an O vacancy near the interface of HfO2/SiO2 on Si0.5Ge0.5(001) strained to Si, 0.3 Å into the Si0.5Ge0.5 from interface 1, the upper (001) face of Si0.5Ge0.5 against SiO2, total charge 0, reaction: Si-Si + HF → Si-F + H-Si by HISS (remark: one path at one site in one model; an end point may not be fully relaxed; not checked against measurements) -> initial-state energy relative to the isolated neutral site and gas-phase HF 0.53 eV, formation energy of the final state from the neutral site and gas-phase HF -0.20 eV